Simulation summary

rhombohedral La2MgSiO6 (R-3, #148), ion: H, by: interstitial, directions: 3
functional: r2SCAN (on a learned potential's structures, which DFT didn't relax again where its forces were small, with any size correction from that potential's own relaxations)
hydrogen interstitial migration energy for three-dimensional diffusion: 0.41 eV

trigonal Sr2Ca4Mn5TiO18 (P-3, #147), ion: H, by: interstitial, directions: 3
functional: r2SCAN+U (on a learned potential's structures, which DFT didn't relax again where its forces were small, with any size correction from that potential's own relaxations)
hydrogen interstitial migration energy for three-dimensional diffusion: 0.86 eV

calcite-type ZnCO3, ion: H, by: interstitial, directions: 3
functional: r2SCAN (on a learned potential's structures, which DFT didn't relax again where its forces were small, with any size correction from that potential's own relaxations)
hydrogen interstitial migration energy for three-dimensional diffusion: 0.68 eV

calcite-type AlBO3, ion: H, by: interstitial, directions: 3
functional: r2SCAN (on a learned potential's structures, which DFT didn't relax again where its forces were small, with any size correction from that potential's own relaxations)
hydrogen interstitial migration energy for three-dimensional diffusion: 1.14 eV

alpha-SrSiO3 (C2/c)
functional: r2SCAN (on a learned potential's structures, which DFT didn't relax again where its forces were small, with any size correction from that potential's own relaxations)
hydrogen interstitial migration energy for three-dimensional diffusion: 0.97 eV

tetragonal Na2O2 (I41/acd, #142), ion: H, by: interstitial, directions: 3
functional: r2SCAN (on a learned potential's structures, which DFT didn't relax again where its forces were small, with any size correction from that potential's own relaxations)
hydrogen interstitial migration energy for three-dimensional diffusion: 0.52 eV

tetragonal TaO(PO4) (P4/n, #85), ion: H, by: interstitial, directions: 3
functional: r2SCAN (on a learned potential's structures, which DFT didn't relax again where its forces were small, with any size correction from that potential's own relaxations)
hydrogen interstitial migration energy for three-dimensional diffusion: 1.22 eV

calcite-type ScBO3 (R-3c, #167), ion: H, by: interstitial, directions: 3
functional: PBEsol (on a learned potential's structures, which DFT didn't relax again where its forces were small, with any size correction from that potential's own relaxations)
remark: here with no correction for the supercell's size
hydrogen interstitial migration energy for three-dimensional diffusion: 1.09 eV

spinel Li2MoO4, ion: H, by: interstitial, directions: 3
functional: r2SCAN+U (on a learned potential's structures, which DFT didn't relax again where its forces were small, with any size correction from that potential's own relaxations)
hydrogen interstitial migration energy for three-dimensional diffusion: 0.13 eV

rhombohedral BaTiO3, ion: H, by: interstitial, directions: 3
functional: r2SCAN (on a learned potential's structures, which DFT didn't relax again where its forces were small, with any size correction from that potential's own relaxations)
hydrogen interstitial migration energy for three-dimensional diffusion: 0.43 eV

cubic Ba4In3TcO12 (Im-3m, #229), ion: H, by: interstitial, directions: 3
functional: r2SCAN (on a learned potential's structures, which DFT didn't relax again where its forces were small, with any size correction from that potential's own relaxations)
hydrogen interstitial migration energy for three-dimensional diffusion: 0.3 eV

brownmillerite Ca2Al2O5
functional: r2SCAN (on a learned potential's structures, which DFT didn't relax again where its forces were small, with any size correction from that potential's own relaxations)
remark: here with no correction for the supercell's size
hydrogen interstitial migration energy for three-dimensional diffusion: 1.09 eV